Computed values

Crystal  Symmetry  Functional  Formation energy per atom [eV/atom]
SrMg11Al  C2/m  DFT-r2SCAN  -0.04
H2SO5  Pbca  r²SCAN+rVV10  -0.95
Ti6Fe5Ir  Immm  DFT-r2SCAN  -0.37
Li4FeSbTe2O12  P1  r²SCAN+U  -1.73
monoclinic CsRbS$_3$Ti  C2/m, monoclinic  r²SCAN+rVV10  -1.61
rhombohedral Al$_2$HgLi$_8$  R$\bar{3}$m, rhombohedral  DFT-r2SCAN  -0.18
monoclinic GaNiY$_2$  P2$_1$/m, monoclinic  DFT-r2SCAN  -0.53
monoclinic C$_{10}$H$_{21}$Br$_2$N$_3$  P2$_1$, monoclinic  r²SCAN+rVV10  -0.21
tetragonal HfPd$_7$  I4/mmm, tetragonal  DFT-r2SCAN  -0.49
monoclinic Bi$_2$TeTi$_8$  C2/m, monoclinic  DFT-r2SCAN  -0.22
orthorhombic CaGeMg  Pnma, orthorhombic  DFT-r2SCAN  -0.66
BaSn(SO4)2  P-3  DFT-r2SCAN  -1.89
CrRu4Al3  I4/mmm  DFT-r2SCAN  -0.54
Fe4OF6  C2/c  r²SCAN+U  -2.30
orthorhombic BaPd$_5$Sb$_3$  Cmcm, orthorhombic  DFT-r2SCAN  -0.69
monoclinic S$_{12}$Ti$_6$V  C2/m, monoclinic  DFT-r2SCAN  -1.54